DFT results

Formula  Space group  System  Method  Result
CsPbTa6Cl18  P-31c  -  r²SCAN  energy above the convex hull 0.0 meV atom⁻¹; crystal binding energy relative to isolated atoms 4.48 eV per atom; density ρ 5.16 g/cm3; heat of formation with spin-orbit effects included -1.593 eV per atom
pyrochlore yttrium pyrogermanate  Fd-3m  Sb_Ge center, at the defect's most favorable μ limit  r²SCAN with HSE06 band edges  defect formation energy E^f for a mid-gap Fermi level -0.53 eV
Ag3GeF7  Cm  -  r²SCAN  root mean square displacement (RMSD) of F along the crystallographic a axis at 298 K 0.173 Å; square root of the b-axis mean-square displacement of F at 298 K 0.180 Å; root-mean-square displacement of fluorine along the c axis at 298 K 0.190 Å
A15 Ti3Au  -  -  r²SCANh  formation energy from the elements -0.37 eV per atom